1. Mg2Ta2O7 in P-1, (100) surface, ending in Mg over O, from the bulk band edges: HSE06 CBM depth below vacuum 2.29 eV
2. SrZnAsF in P4/nmm, C on As's site: DD-RSH-CAM (remark: further charges may be stable) (0/-1) defect level above the top of the valence band 0.70 eV, (0/-1) defect level below the bottom of the conduction band 1.25 eV
3. PtRh₃Y₂(011̄2) surface in R3̄m, #166, half a plane of Rh termination above Y: r2SCAN isotropic part of the surface stress tensor (positive for tension) 2.1 N/m
4. SmOF in R3̄m, #166, N_O: r2SCAN with HSE06 band edges (remark: further charges may be stable) unpaired electron count at charge +3 2, unpaired electron count at charge +2 1, unpaired electron count at charge 0 1, unpaired electron count at charge -1 0.00
5. Zn₅V₄ in I4/mmm, #139, Zn vacancy migration, path: the easiest that leads in all three directions: r2SCAN on a learned potential's paths Em (3D) 0.53 eV
6. As₂SeS₂ in P2₁/c, #14, N_S, site 4e at 0.37 0.63 0.38, in the growth that favours it most: r2SCAN+rVV10 with HSE06 band edges (remark: further charges may be stable) formation energy at the VBM for charge state +3 3.15 eV, formation energy at the VBM for charge state +2 2.90 eV, formation energy at the VBM for charge state +1 3.04 eV, formation energy at the VBM for charge state 0 3.00 eV, formation energy at the VBM for charge state -1 3.59 eV
7. Ge0.938Pb0.062Se in Pnma, random alloy: r2SCAN+rVV10 mixing energy per atom (ΔE_mix) 5.0 meV per atom, symmetric Margules parameter W 0.171 eV per shared site, density 5.52 g/cm³, relative volume of mixing ΔV_mix/V_Vegard 0.5 %
8. C12H12CdN12 in P-1, (101) surface, ending in half a plane of N over C, half a plane of N and C, from the bulk band edges: r2SCAN+rVV10 valence band maximum below the vacuum level 6.61 eV
9. MoGdBa₂O₆(001) surface in C2/m, #12, O termination above 2 Ba, from the bulk band edges: r2SCAN+U CBM depth below vacuum 1.63 eV
10. RuInBa₂O₆ in P3̄m1, #164: r2SCAN E_f -2.19 eV/atom
11. V₆Fe₄Mn₃O₂₄(010) surface in P1̄, #2, O (out of FeO₃) termination above FeO₂ (out of FeO₃) and V, from the bulk band edges: HSE06 CBM depth below vacuum 4.77 eV
12. Ca₈SrAs₆ in R3̄, #148, O_As, in the growth that favours it most: r2SCAN+rVV10 with HSE06 band edges formation energy with the Fermi level at midgap 1.41 eV
13. Heusler Ru2TiSn in Fm-3m, As on Sn's site: HSE06 (remark: further charges may be stable) (+1/0) defect level above the top of the valence band 0.67 eV, (+1/0) defect level below the bottom of the conduction band 0.00 eV
14. MgO in Fm3̄m, #225, Agᵢ: r2SCAN with HSE06 band edges unpaired electron count at charge +3 0.00, unpaired electron count at charge +2 1, unpaired electron count at charge +1 0.00, unpaired electron count at charge 0 1, unpaired electron count at charge -1 0.00
15. KNdS2 in R-3m, Co on Nd's site, in the growth that favours it most: r2SCAN+rVV10 with HSE06 band edges formation energy at the VBM for charge state -2 5.72 eV
16. rutile SnO₂, Niᵢ diffusion, 2+ charge state, unpaired electrons: 2: HSE06 (remark: By the program's test, r2SCAN's top is a crossing of two electronic states, and not a smooth saddle) migration barrier along [0 0 1] 0.80 eV
17. rutile-type MnF₂(110) surface, F termination above Mn₂F₂, from the bulk band edges: HSE06 CBM depth below vacuum 2.88 eV
18. AgNa₃O₂ in Ibam, #72, Na_Ag, in the growth that favours it most: r2SCAN with HSE06 band edges formation energy with the Fermi level at midgap 0.31 eV
19. Be₂SrN₂ in I4/mcm, #140, C_N: r2SCAN with HSE06 band edges (+1/0) defect level above the top of the valence band 0.76 eV, (+1/0) defect level below the bottom of the conduction band 2.31 eV, (0/-1) defect level above the top of the valence band 1.98 eV, (0/-1) defect level below the bottom of the conduction band 1.08 eV
20. C₇H₄O₃Pb in P2₁/c, #14: HSE06 calculated single-layer band gap 3.85 eV
21. ZnP₂S₆ in C2/c, #15, In_Zn: DD-RSH-CAM (+1/-1) defect level above the top of the valence band 2.20 eV, (+1/-1) defect level below the bottom of the conduction band 1.40 eV, (-1/-3) defect level above the top of the valence band 2.45 eV, (-1/-3) defect level below the bottom of the conduction band 1.14 eV
22. CdZn3O4 in Pmn21, N on O's site, site 2a at 0 0.16 0.58: r2SCAN with HSE06 band edges unpaired electron count at charge 0 1, unpaired electron count at charge -1 0.00
23. V₂Ba₂O₇(010) surface in C2/m, #12, Ba termination above 2 O: r2SCAN displacement of surface barium atoms away from the middle of the slab -0.34 angstrom
24. Pt₃B(011) surface in Imm2, #44, Pt termination above B: r2SCAN E_vac − EF 5.22 eV